DFT results

compound  space group  theory  result
Ca$_{3}$Ge$_{2}$Si$_{2}$  Immm  DFT-r2SCAN  unscreened plasma energy of free electrons 3.64 eV; least unscreened plasma energy over polarisations 2.99 eV; lowest plasmon 13.74 eV; sunlight absorbed by an opaque piece 56 %; daylight through a 10 nm film 51 %; width of hyperbolic range 0.00 eV
Fe$_{6}$Ge$_{2}$P  P-62m  DFT-r2SCAN  unscreened plasma energy of free electrons 3.66 eV; least unscreened plasma energy over polarisations 3.45 eV; lowest plasmon 21.11 eV; plasmonic quality −ε1/ε2 at 633 nm 0.10; sunlight absorbed by an opaque piece 41 %; daylight through a 10 nm film 21 %
Mg$_{2}$In$_{3}$Sn intermetallic  Fmmm  DFT-r2SCAN  unscreened plasma energy of free electrons 6.72 eV; least unscreened plasma energy over polarisations 5.64 eV; lowest plasmon 11.90 eV; plasmonic quality −ε1/ε2 at 633 nm 2.1; sunlight absorbed by an opaque piece 15 %; daylight through a 10 nm film 19 %
Ca3Zn9Si2  Immm  DFT-r2SCAN  unscreened plasma energy of free electrons 4.53 eV; least unscreened plasma energy over polarisations 3.78 eV; lowest plasmon 13.28 eV; plasmonic quality −ε1/ε2 at 633 nm 0.41; sunlight absorbed by an opaque piece 33 %; daylight through a 10 nm film 20 %
Pt$_{4}$Au intermetallic  Immm  DFT-r2SCAN  unscreened plasma energy of free electrons 5.69 eV; least unscreened plasma energy over polarisations 4.33 eV; plasmonic quality −ε1/ε2 at 633 nm 1.0; sunlight absorbed by an opaque piece 22 %; daylight through a 10 nm film 20 %; width of hyperbolic range 0.00 eV
Ca5MgAu6  Immm  DFT-r2SCAN  unscreened plasma energy of free electrons 5.06 eV; least unscreened plasma energy over polarisations 4.38 eV; lowest plasmon 11.07 eV; plasmonic quality −ε1/ε2 at 633 nm 1.1; sunlight absorbed by an opaque piece 28 %; daylight through a 10 nm film 46 %
yttrium platinum silver germanide Y$_{2}$Pt$_{4}$AgGe$_{3}$  P-4m2  DFT-r2SCAN  unscreened plasma energy of free electrons 3.86 eV; least unscreened plasma energy over polarisations 3.19 eV; lowest plasmon 15.40 eV; plasmonic quality −ε1/ε2 at 633 nm 0.31; sunlight absorbed by an opaque piece 43 %; daylight through a 10 nm film 41 %
Sc4TiPd5  P4/mmm  DFT-r2SCAN  unscreened plasma energy of free electrons 5.41 eV; least unscreened plasma energy over polarisations 4.05 eV; lowest plasmon 10.80 eV; plasmonic quality −ε1/ε2 at 633 nm 0.89; sunlight absorbed by an opaque piece 37 %; daylight through a 10 nm film 57 %
Sc$_{4}$Ir$_{3}$Ag intermetallic  P4/mmm  DFT-r2SCAN  unscreened plasma energy of free electrons 3.83 eV; least unscreened plasma energy over polarisations 3.70 eV; lowest plasmon 11.87 eV; plasmonic quality −ε1/ε2 at 633 nm 0.61; sunlight absorbed by an opaque piece 40 %; daylight through a 10 nm film 41 %
MgZrSn intermetallic  Pnma  DFT-r2SCAN  unscreened plasma energy of free electrons 2.37 eV; least unscreened plasma energy over polarisations 2.07 eV; lowest plasmon 14.52 eV; sunlight absorbed by an opaque piece 48 %; daylight through a 10 nm film 25 %; width of hyperbolic range 0.00 eV
hafnium zirconium boride HfZrB$_{3}$  Cmcm  DFT-r2SCAN  unscreened plasma energy of free electrons 4.10 eV; least unscreened plasma energy over polarisations 3.60 eV; lowest plasmon 21.08 eV; sunlight absorbed by an opaque piece 49 %; daylight through a 10 nm film 25 %; width of hyperbolic range 0.00 eV
Sr$_{2}$Cu$_{5}$Au$_{12}$ intermetallic  R-3m  DFT-r2SCAN  unscreened plasma energy of free electrons 5.26 eV; least unscreened plasma energy over polarisations 4.46 eV; plasmonic quality −ε1/ε2 at 633 nm 1.2; sunlight absorbed by an opaque piece 29 %; daylight through a 10 nm film 41 %; width of hyperbolic range 0.00 eV